First-principles data

r2SCAN+rVV10 run on hydroxylated (101) face of α-cristobalite SiO2 with 4.9 OH nm⁻² present as single silanols, gain peak (mostly the O-H stretch of OH bonded to Si) in the infrared difference spectrum (after less before, reacting groups only, field normal to the surface, 20 cm-1 line width) of the step Ga-O-H* + HfCl4 → Ga-O-HfCl3* + HCl (earlier: GaMe3 binds at O-H and loses Me as CH4, then H2O replaces the grafted group's Me with OH, releasing CH4 (twice)), A_cell = 1.6 nm² (remark: not checked against measurements; the product may have lower forms) finished: infrared intensity per cell of a single line as high as the gain peak = 14 km/mol
RPBE//rev-vdW-DF2 run on reaction Rh(CH2CHCH2)(CO)2* → Rh(CH2CCH2)(CO)2* + H* on Si-terminated MnP-type RhSi(011) (axes b < a < c) precovered with 3.8 N(CH3)2 per nm², lateral cell area: 1.58 nm² (remark: the barrier may be too low, as DFT didn't follow the whole path; the reactant is unbound in this method, so this means little) finished: intrinsic activation energy of the surface step, from the adsorbed reactant = 1.58 eV
RPBE at r2SCAN's lattice run on wurtzite gallium mononitride, boron at the gallium position paired with scandium at the gallium position, charge 0, Cs symmetry, local vibrational mode: the highest of 6 finished: ω_harm = 791 cm^-1
harmonic transition-state theory on optB88-vdW//rev-vdW-DF2 run on reaction Ir(EtCp)(cod)* → Ir(cyclo[CCH2CH2CHCHCH2CH2CH])(EtCp)* + H* on Ir(211) precovered with 7.7 CO per nm², 1.82 nm² cell, cod: 1,5-cyclooctadiene (remark: the same calculation in rev-vdW-DF2 missed its lab check on clean surfaces' barriers; the barrier may be too high, as the path starts above the reactants' lowest state; may be too fast, as any rise to the separated fragments isn't counted) finished: log10 of the rate constant of the forward reaction in s⁻¹ at 200 °C = -5.5, log10 of the rate constant of the forward reaction in s⁻¹ at 300 °C = -2.3, log10 of the rate constant of the forward reaction in s⁻¹ at 400 °C = -0.1
HSE06 run on F at an interstitial site in amorphous In-Ga oxide (In:Ga = 1:1 at. ratio), mean over 4 sites with 3 In around the defect's anion (remark: a learned potential made the glass; not checked against measurements; a lower hop is often missed; one hop doesn't show how mobile it is) finished: minimum single-hop activation energy for F migration, q = -1 = 0.79 eV
PBE0-D3(BJ)/SMD//B3LYP-D4 run on aqueous cleavage of the Si-O bond of Si(OH)2F-OH by F⁻ with NH4⁺, with 3 extra water molecules treated explicitly, 1 mol L⁻¹ preassembled etchant, via an associative pathway (remark: this method missed its lab check) finished: ΔG‡(25 °C, largest rise from reactants or any earlier minimum) = 53.7 kJ mol⁻¹, log10 of the Eyring rate constant per bond (s⁻¹) at 25 °C and 1 M preassociated etchant = 3.4
PBEsol run on hydroxylated m-HfO2(-111) with 2.3 terminal and 2.3 bridging OH groups per nm², band of the symmetric In-C stretch of CH3 bonded to In (one mode per cell) at the reacting site after the step O-H* + InMe3 → O-InMe2* + CH4, A_cell = 1.3 nm² (remark: not checked against measurements; another conformer than in r2SCAN+rVV10; noisy force constants; the product may have lower forms) finished: out-of-plane IR intensity per cell = 21 km/mol
r2SCAN+rVV10 run on bare Pt(111), reaction Pt(MeCp)Me3 → C9H15Pt* + H* (dissociative adsorption), 1.07 nm² cell (remark: a more strongly bound state lies off this path; its electronic state is in doubt) finished: ZPE(TS) − ZPE(adsorbed state) = -0.15 eV, zero-point correction to E_ads before reaction = -0.01 eV
r2SCAN run on OsSi (Pm-3m), free-standing 1.15 nm diameter [100] nanowire, 24 atoms per repeat, as Os12Si12 (remark: this method missed its lab check on elements' work functions; magnetic here, unlike the bulk, perhaps spuriously) finished: workfunction ϕ = 4.84 eV
HSE06 run on undercoordinated C site (three Si neighbors, one dangling bond) to which O has been added near the boundary between SiO2 and the polar planes of 4H-SiC, interface 2 (SiO2 on the carbon face, (000-1), of 4H-SiC), 0.9 Å into the 4H-SiC (remark: one site in one model; this method missed its lab check) finished: Fermi contact coupling of 17O at the atom carrying the most spin, charge state +1 = -31.7 MHz
ωB97X-D3(BJ) run on the transition state of the gas-phase ligand exchange Rh(acac)(cod) + AlI3 → Rh(cod)I + Al(acac)I2, singlet path, step 2 of 2; acac: acetylacetonate, cod: 1,5-cyclooctadiene finished: Rh-O bond length (bond that breaks during the reaction) = 2.15 Å, Rh–O Mayer BO (bond cleaved in the reaction) = 0.24, Al-I bond length (bond that breaks during the reaction) = 2.58 Å, Al–I Mayer BO (bond cleaved in the reaction) = 0.75, Rh-I bond distance (bond that forms during the reaction) = 2.71 Å, Mayer bond order of the new Rh–I bond made by the reaction = 0.56
r2SCAN run on Cl_O defect in a-Ga-Zn-O (Ga/Zn = 5/1), O site, originally CN = 3 with r(O–Ga) = 1.85, 1.85, 1.89 Å (remark: a learned potential made the glass; not checked against measurements; one site in one model; a lower form of another sort isn't counted) finished: Fermi level, counted upwards from the conduction band minimum, at which the ion takes two electrons and parts into a neutral O vacancy and a distant ion (charge +1) = -0.33 eV
r2SCAN run on CdTe (F-43m) with Sb on 6.25% of the Te sites (9.0×10²⁰ cm⁻³), periodic array of neutral dopants, at the undoped r2SCAN+rVV10 lattice (remark: not checked against measurements) finished: SOC-induced change in E_VBM − EF (undoped host, rigid-band approximation, same hole concentration) = 0.146 eV
r2SCAN+rVV10 run on rock salt Zn0.67Mg0.33O with Ca on 4.17% of the cation sites, stress-free, one quasi-random Zn30Mg16Ca2O48 cell finished: effective coordination number (ECN) of Zn = 6.0, average bond length of Zn = 2.132 Å, effective coordination number (ECN) of Mg = 6.0, average bond length of Mg = 2.106 Å, effective coordination number (ECN) of Ca = 6.0, average bond length of Ca = 2.243 Å
HISS + one-dimensional multiphonon theory with HSE06 coupling run on beta-Ga2O3 (C2/m), Mg on Ga's site next to a vacancy of Ga, on the Ga site with 4 O neighbours at a mean 1.84 Å and the Ga site with 6 O neighbours at a mean 2.00 Å, net spin 1 μB at charge +1 and 2 μB at charge 0, in a metastable form at charge +1 and 0 (remark: the same atoms are lower as another defect; may be a broken-symmetry spin state; one charge is never the lowest (negative U); the pair isn't bound at some charges; the host also self-traps holes; from an extrapolated curve; such values missed their lab check badly, and real capture can be far faster) finished: hole capture cross-section σp at 300 K via direct multiphonon emission, defect charge q = 0 before capture = 2.3e-15 cm²
RPBE//rev-vdW-DF2 run on loss of one Cl atom from adsorbed AlHCl2 to the surface, forming AlHCl* and Cl*, on Al-terminated NiAl(100) finished: intrinsic activation energy of the surface step, from the adsorbed reactant = 0.16 eV, apparent activation barrier, referenced to the gas-phase reactant = -1.63 eV
HSE06 run on Si3N4 on polar-face GaN, N atom (bonded to 1 H at 1.01 Å and 2 Si at 1.68 to 1.72 Å; 1.5 Å from the defect's centre; 4.8 Å into the amorphous Si3N4 from the interface at the Ga face (0001) of GaN) at an N vacancy (charge +3; 3.7 Å into the amorphous Si3N4 from the interface at the Ga face (0001) of GaN) in a stack (remark: one small model of the interface; includes a wider rearrangement of the stack; a bond of the stack has broken; a lower structure may be missing) finished: N IAO charge (ground state) = -1.01 e
r2SCAN+rVV10 run on hydroxylated w-ZnO(0001) with a bridging OH coverage of 5.6 nm⁻², Cl atom (bonded to 2 F, and to O of the surface) of intact adsorbed ClF3, surface coverage 0.92 nm⁻² (remark: the slab has an unscreened polarization field; partly dissociated, with a bond stretched by over 18%; at best metastable, as a reacted form is lower; a bond of the surface opens) finished: d_min(Cl–F) = 1.70 Å, maximum Cl–F bond length = 1.88 Å, chlorine–oxygen bond distance to the surface = 1.79 Å, z coordinate relative to the highest non-hydrogen atom of the slab without adsorbate = 1.5 Å
binary-encounter-Bethe (BEB) theory on G0W0 levels//ωB97X-D3(BJ) run on gaseous SeOBr2, name: dibromooxoselenium (remark: not checked against measurements) finished: Maxwellian electron-impact ionization rate coefficient at Te = 2 eV = 3.4e-16 m³/s, Maxwellian electron-impact ionization rate coefficient at Te = 3 eV = 3e-15 m³/s, Maxwellian electron-impact ionization rate coefficient at Te = 5 eV = 2e-14 m³/s, Maxwellian electron-impact ionization rate coefficient at Te = 10 eV = 1e-13 m³/s
HSE06 run on cubic yttrium(III) oxide, germanium at the yttrium position, Y sublattice position coordinated by 6 O atoms, mean separation 2.28 Å, total spin magnetization 0 μB (charge state -1), 1 μB (charge state -2), metastable state of the -1 defect finished: ΔQ (-1/-2) = 5.91 amu^½ Å, peak atomic displacement for the -1/-2 charge-state pair = 0.63 Å
HISS + transition-state theory with a kT/h prefactor run on intact Al-O bond near the interface of a-Al2O3 on SnO(001), 0.4 Å into the amorphous Al2O3 from interface 1, total charge 0, reaction: Al-O + H2 → Al-H + H-O (remark: one path at one site in one model; an end point may not be fully relaxed; may include a change elsewhere in the stack; the products have a lower arrangement; not checked against measurements) finished: log10 kr (s⁻¹, ZPE-corrected, T = 125 °C) = 9.4, log10 kr (s⁻¹, ZPE-corrected, T = 400 °C) = 11.1
DD-r2SCAN run on MgO (Fm-3m), Os on Mg's site, net spin 2 μB at charge +2 and 1 μB at charge +1 (remark: such values missed their lab check) finished: Eem for electron capture at q = +2 (vertical, if radiative) = 3.84 eV, vertical absorption energy for exciting an electron from the defect at charge +1 to the conduction band = 6.33 eV, vertical photoluminescence energy for hole capture at charge +1 = 2.29 eV, vertical photoionization energy for hole emission from charge state +2 = 4.78 eV
r2SCAN run on O vacancy defect near the interface of an amorphous SiO2 film with a β-Ga2O3(-201) substrate, 0.4 Å into the amorphous SiO2 from interface 1, total charge +2, reaction: H in the O vacancy + H on a nearby anion → the vacancy + H2 (remark: one path at one site in one model; an end point may not be fully relaxed; the reactants have a lower arrangement; the products have a lower arrangement; not checked against measurements) finished: ΔE = E_final − E_initial = -0.52 eV
detailed balance with unit sticking on rev-vdW-DF2 run on SiBr3I on Si-terminated HfSi(210) (b < c < a setting) (remark: this method missed its lab check on binding energies; an adsorbate has partly split; a pose with a barely broken bond is lower; some starts fell apart, so it may be short-lived) finished: log10 of the desorption rate constant in s⁻¹ at 200 °C = -10.0, log10 of the desorption rate constant in s⁻¹ at 300 °C = -5.5, log10 of the desorption rate constant in s⁻¹ at 400 °C = -2.4
ωB97M-V//ωB97X-D3(BJ) run on gas-phase reaction between RuOF4 and HF yielding the addition product Ru(OH)F5 (remark: not checked against measurements; spin-contaminated) finished: enthalpy of the singlet transition state relative to the separated reactants at 298 K = 172.5 kJ mol⁻¹
TASK on r2SCAN geometries run on hexagonal GaN (P63mc) with Sb substituting for 2.78% of the N atoms (1.2×10²¹ cm⁻³), regularly spaced neutral dopants, constrained to the pristine r2SCAN cell, no SO coupling (remark: not checked against measurements) finished: electron–dopant scattering potential (rms matrix element × cell volume) for states 0.61 Å⁻¹ apart and 1.21 eV from the band edge = 73 eV Å³
RPBE//rev-vdW-DF2 run on AlH(CH3)2(ads) on (Al,Sc)-terminated Al3Sc(111) with CH3(ads) already present at 8.6 nm⁻², lateral cell area: 1.16 nm² (remark: the same calculation in rev-vdW-DF2 missed its lab check on clean surfaces; an adsorbed state may be short-lived; it binds differently on the clean surface) finished: adsorption energy difference from the bare surface (positive if weaker) = 0.92 eV
HSE06 run on 4H-carborundum, aluminum at the silicon position paired with a silicon-site vacancy, first defect on the hexagonal (h) and second on the cubic (k) Si site, net magnetic moment 3 μB when the charge is -2 and 2 μB when it is -3 (remark: the spin is unsure; the pair isn't bound at some charges; such values missed their lab check) finished: structural relaxation energy of the q = -2 state from the atomic positions of the q = -3 state = 0.35 eV, mean number of phonons emitted (Huang–Rhys factor) on relaxing in charge state -2 from the charge -3 geometry = 5.1, energy of the effective phonon mode at charge -2, 1D configuration coordinate for the -2/-3 transition = 59 meV, structural relaxation energy of the q = -3 state from the atomic positions of the q = -2 state = 0.35 eV, mean number of phonons emitted (Huang–Rhys factor) on relaxing in charge state -3 from the charge -2 geometry = 5.0, energy of the effective phonon mode at charge -3, 1D configuration coordinate for the -2/-3 transition = 62 meV
PBEsol run on platinum dialuminide (Fm-3m), cubic fluorite phase, [211] tensile loading, zero lateral and shear stresses finished: true tensile stress at 1% strain = 1.17 GPa, true tensile stress at 2.5% strain = 2.87 GPa, true tensile stress at 5% strain = 5.63 GPa, true tensile stress at 6.2% strain = 6.54 GPa
PBEsol with a finer k-mesh on r2SCAN+rVV10 geometries run on Pca2_1 HfO2(001) ferroelectric capacitor with Si-terminated MoSi2(001) electrodes under short-circuit boundary conditions, 8 cation planes thick, tetragonal MoSi2 strained to fit the film, abrupt single-domain model, polarization counted from cubic fluorite, polarized from bottom to top, with one O moved from the film's outermost layer into the electrode at the bottom interface, one per 52 Å², neutral cell (remark: the same calculation in r2SCAN+rVV10 missed its lab check) finished: net energy of relocating that O atom into the electrode = 3.53 eV
ωB97M-V//ωB97X-D3(BJ) run on gas-phase reaction Hf(MeCp)2(CH3)2 + cyclo[OSiH2OSiH2] → Hf(OSiH2OSiH2(cyclo[C(CH3)CHCHCHCH]))(MeCp)(CH3)2, second reactant: a molecular model of a siloxane ring of two Si; surface modeled: silica finished: Eckart transmission coefficient for the highest-energy transition state at 100 °C = 1, Eckart transmission coefficient for the highest-energy transition state at 200 °C = 1, Eckart transmission coefficient for the highest-energy transition state at 300 °C = 1, Eckart transmission coefficient for the highest-energy transition state at 400 °C = 1
RPBE//rev-vdW-DF2 run on HCHO(ads) → CH2(ads) + O(ads) on Rh(111) at a PF3 precoverage of 3.0 nm⁻², lateral cell area: 1.01 nm² (remark: not checked against measurements) finished: surface reaction energy ΔE, each adsorbate in its own cell = -0.12 eV